| formula | space group | system | functional | remark | result |
|---|---|---|---|---|---|
| YSc2InN4 | Pmmm | +2.25% biaxial strain in the (010) plane, other dimensions held | HSE06 | - | theoretical minimum direct band gap 1.775 eV |
| In3Ti4 | P6/mmm, hexagonal | - | PBEsol | - | wavenumber of the lowest-lying optical phonon at the Brillouin zone centre (negative if imaginary) 58.35 cm-1; basal-plane ρ_e-ph at room temperature 41.86 uOhm cm; c-axis electron-phonon resistivity at room temperature 14.99 uOhm cm; electron-phonon mass enhancement parameter λ 0.281; electron mean free path at room temperature 8.177 nm |
| NiAs-type titanium(II) selenide | - | +2% biaxial (11-20) strain at constant perpendicular cell length | r²SCAN | - | wavenumber of the lowest-lying optical phonon at the Brillouin zone centre (negative if imaginary) 158.2 cm-1 |
| RuTi2 | P-3m1, trigonal | - | r²SCAN | - | net magnetic moment μ 0.42 Bohr magnetons per atom |
| NbNi2 | Immm | +3.6% biaxial strain in the (001) plane | r2SCAN+rVV10 | - | average volume per atom 13.3 Å³ per atom |
| 1T-tantalum(IV) selenide | - | - | rVV10 | - | density of states within about 0.2 eV of the Fermi energy 0.555 states/eV per atom; average band velocity magnitude at E_F 4.924 10⁵ m/s |
| LiHf2N3 | P-3m1 | - | evGW0@PBEsol | - | theoretical minimum direct band gap 3.752 eV |
| Mg2Zn3CdS2Se4 | P1 | -4.5% biaxial strain in the (100) plane, other dimensions held | r²SCAN | - | elastic strain energy 45.72 meV per atom; average in-plane stress (tensile positive) -7.509 GPa |
| Ni3Sn | P63/mmc | -1.6% biaxial strain in the (10-10) plane | HSE06 | - | wavenumber of the lowest-lying optical phonon at the Brillouin zone centre (negative if imaginary) 98.93 cm-1 |
| RhSn2 | Fm-3m | - | PBEsol | - | elastic tensor component C44 32.07 GPa; directionally averaged bare plasma frequency 6.098 eV; mean ρ_0 × λ over crystal directions 11.96 10⁻¹⁶ Ω m²; Hill-averaged Poisson ratio 0.364; polycrystalline P-wave velocity 4.229 km s⁻¹; shear sound speed (polycrystalline) 1.954 km s⁻¹ |
| SrZrN2 | P4/nmm | - | SCAN+rVV10 | - | average volume per atom 16.9 Å³ per atom |
| NbMn | Pm-3m | - | HSE06 | - | formation energy from the elements 0.52 eV per atom |
| Sc3CuO | Pm-3m | - | vdW-DF-C09 | - | average volume per atom 15.7 Å³ per atom |
| bismuth orthoniobate (BiNbO4) | P-1, triclinic | - | r2SCAN+D3(BJ)-ATM | - | average ε_∞ 5.738; isotropically averaged refractive index n(λ → ∞) 2.396 |
| AlCNbZr | P-3m1, trigonal | - | SevenNet-0 (machine-learned potential) | - | average volume per atom 16.1 Å³ per atom |
| Ba2O6TlV | Fm-3m, cubic | - | HSE06 | without LO-TO splitting | ω_max(Γ) 775 cm-1 |
| AlBiLiO6Sc | R3, rhombohedral | uniaxial [1-100] strain of -1.5% | HSE06 | - | theoretical E_gap 2.80 eV |
| MgHfBi | P4/nmm | - | PBEsol | - | B_0 69 GPa |
| Al3As3InN | Pm, monoclinic | - | PET-MAD-S 1.6 (machine-learned potential) | without LO-TO splitting | ω_max(Γ) 615 cm-1 |
| BPd | Cmcm, orthorhombic | - | LDA | - | density of states within about 0.2 eV of the Fermi energy 0.322 states/eV per atom; average band velocity magnitude at E_F 5.724 10⁵ m/s |
| Ba2CuO3 | Immm, orthorhombic | uniaxial [001] strain of -0.5% | r²SCAN | - | wavenumber of the lowest-lying optical phonon at the Brillouin zone centre (negative if imaginary) 89.24 cm-1 |
| Ag4Al | Immm | at 15 GPa | EAM (force field) | - | average volume per atom 15.2 Å³ per atom |
| Ir2Mo | Cmcm, orthorhombic | - | HISS | - | theoretical E_gap 0.00 eV |
| Ga5InTe4 | Cm, monoclinic | - | PBEsol | - | average volume per atom 24.9 Å³ per atom |
| Ge5S2Se2Te | R3m, rhombohedral | - | PBEsol | doubtful: it relaxed to a cell whose proportions differ from the given one's by over 8%; without LO-TO splitting | ω_max(Γ) 246 cm-1 |
| TiNiC | P-62m | - | HSE06 | - | density of states within about 0.2 eV of the Fermi energy 0.107 states/eV per atom |
| AgAl5 | P-3m1, trigonal | - | PET-OMat-S (machine-learned potential) | - | average volume per atom 16.6 Å³ per atom |
| HgP4Sn2Zn | I-4, tetragonal | - | mBEEF | doubtful: it includes the strain energy of another functional's geometry | formation energy from the elements -0.09 eV per atom |
| Nb6PtTi | Pm-3, cubic | - | LDA | doubtful: the average over energy may be far from the value at the Fermi level itself, and can even change the other way | density of states within about 0.2 eV of the Fermi energy 1.428 states/eV per atom |
| VPb2I6 | C2/m | - | HSE12s | - | largest local magnetic moment (spin contribution) 2.848 Bohr magnetons |
| InAl3P3N | P3m1 | - | MACE-MPA-0 (machine-learned potential) | - | formation energy from the elements -0.48 eV per atom |
| Hf2Si4TiW | Pmm2, orthorhombic | lattice parameters set to Nb2WTiSi4 values | HSE12 | - | density of states within about 0.2 eV of the Fermi energy 0.413 states/eV per atom |